Calculated properties

FeZn2 in I4/mmm, No. 139 by mBEEF → magnetization M 0.88 μB per atom
MnSn2Y6 in P-62m, No. 189 by HISS → magnetization M 0.02 μB per atom
Ag3CoZn4 in P4/mmm, No. 123, (110) surface plane, 8.0 Å thin film by DFT-PBEsol → magnetization M 0.12 μB per atom
Al8FeRh2, slab cut parallel to the (001) plane, approximately 11 Å thick, indexed in the unit cell of the ordered structure by HISS (remark: not the ground state) → magnetization M 0.10 μB per atom
fcc Co, (111) surface plane, 10.0 Å thin film by PBEsol+SOC → magnetization M 1.65 μB per atom
CeCu2LiP2, slab cut parallel to the (11-20) plane, film thickness ~8 Å by BEEF-vdW → magnetization M 0.16 μB per atom
La2YMn4Sn4 in Immm by HSEsol (remark: not the ground state) → magnetization M 1.56 μB per atom
CrHfN4Ti3 in Cm, No. 8 by DFT-HSE06 → magnetization M 0.12 μB per atom
AuPt5V4 in P4/mmm, No. 123, (101) surface plane, 10.7 Å thin film by DFT-PBEsol → magnetization M 0.14 μB per atom
Y2CoZn in P4/mmm, (110) surface, 9.6 Å film by BLYP → magnetization M 0.00 μB per atom
Rh2O3(II)-type Fe2O3 in Pbcn, (100) surface, 10.3 Å film by DFT-r2SCAN → magnetization M 1.93 μB per atom
Ni7Pd5 in C2/m, No. 12, (100) surface plane, 5.8 Å thin film by DFT-PBEsol → magnetization M 0.59 μB per atom
NNp2Sb in R-3m, No. 166 by PBEsol+SOC → magnetization M 1.53 μB per atom
Fe10Si, slab cut parallel to the (100) plane, thickness of about 10 Å, with substitution of the outermost Fe by Co by DFT-r2SCAN → magnetization M 2.28 μB per atom
Fe4Mn3 in C2/m, No. 12, (110) surface plane, 7.6 Å thin film by DFT (LDA) → magnetization M 1.45 μB per atom
O4TiV, slab cut parallel to the (010) plane, thickness ≈ 8 Å, indexed as {100} in the underlying tetragonal cell, Se substituted for the outermost O by DFT-HSE06 → magnetization M 0.17 μB per atom
Co2Ga2Sr in P4/nmm, No. 129, (100) surface plane, 6.2 Å thin film by DFT-PBEsol → magnetization M 0.19 μB per atom
NiAu, (001) film, about 14 Å thick, with Ag for the outermost Au by DFT (LDA) → magnetization M 0.20 μB per atom
TiCu2 in P63/mmc, (10-10) surface, 4.2 Å film by DFT-r2SCAN → magnetization M 0.42 μB per atom
HoIn3 in Pm-3m, No. 221, (111) surface plane, 5.3 Å thin film by DFT-r2SCAN → magnetization M 0.88 μB per atom
Mn2NbZr in Fm-3m, No. 225, (110) surface plane, 4.4 Å thin film by DFT-HSE06 → magnetization M 1.11 μB per atom
FePdTe2 in P-3m1, No. 164, (10-10) surface plane, 10.3 Å thin film by DFT (LDA) → magnetization M 0.46 μB per atom
BaIrPtO6 in P312 by optB86b-vdW → magnetization M 0.29 μB per atom
NiTa2O6 in P42/mnm, (001) surface, 13.5 Å film by DFT-HSE06 → magnetization M 0.22 μB per atom
Heusler InMnPd2 by DFT-HSE06 → magnetization M 1.16 μB per atom
F3KMn in P2_1/m, No. 11, (100) surface plane, 8.8 Å thin film by DFT-HSE06 (remark: not the ground state) → magnetization M 1.00 μB per atom
ErMnO3 in Pnma, No. 62 by mBEEF → magnetization M 1.35 μB per atom
Rb2VF2Br4 in I4/mmm by DFT-PBEsol → magnetization M 0.11 μB per atom
NbCo2 in Cmcm by DFT-r2SCAN → magnetization M 1.27 μB per atom
Fe3Ni2Pt in Cmmm, No. 65, (100) surface plane, 7.2 Å thin film by DFT-PBEsol → magnetization M 1.68 μB per atom
Al6Co5Ni in Immm, No. 71 by DFT-HSE06 → magnetization M 0.32 μB per atom
CoAu2AgIn in P3m1, (11-20) surface, 4.3 Å film by HISS → magnetization M 0.38 μB per atom